Calculated properties

According to transition-state theory on ωB97M-V//r²SCAN+rVV10, the reaction O-H* + Ru(EtCp)2 → O-Ru(EtCp)* + EtCpH (Ru(EtCp)2 = bis(ethylcyclopentadienyl)ruthenium) at a full inhibitor layer of (dimethylamino)trimethylsilane (bound by SiMe3(NMe2) + H* → SiC3H9* + C2H7N; 2.5 per nm²) on (101) surface of α-cristobalite SiO2 with 4.9 single Si-OH groups per nm² (surface cell area 1.63 nm², p = 10 Pa) (remark: not checked against measurements; a higher saddle may lie on the way; with estimated vibrations) has a lg(r_net / s⁻¹) per site, competing pathways excluded, T = 150 °C of -42.1, a lg(r_net / s⁻¹) per site, competing pathways excluded, T = 250 °C of -34.7 and a lg(r_net / s⁻¹) per site, competing pathways excluded, T = 350 °C of -29.6.